DFT results

Calculations on a neutral Be vacancy in MgBe2P2 (space group P-3m1) (45-atom cell, from the pure elements) with PET-OMat-S+D3(BJ) (machine-learned potential) yield a defect formation enthalpy ΔHf of 2.0 eV.
Calculations on a neutral W-on-V antisite in VW2MoSi8 (space group P4/mmm) (48-atom cell) with r²SCAN yield a mean density of states in a window of roughly ±0.4 eV centred on EF of 0.199 states/eV per atom.
With BEEF-vdW, we obtain for Sr3InO (space group Pm-3m) a mean density of states in a window of roughly ±0.4 eV centred on EF of 0.650 states/eV per atom.
Calculations on a neutral Mo antisite on the Pd site (MoPd) (next to 2 Mg, 2 Mo and 8 Pd) in intermetallic MgMoPd6 (space group P4/mmm, tetragonal) (32-atom supercell) with PBEsol yield a mean density of states in a window of roughly ±0.4 eV centred on EF of 0.637 states/eV per atom.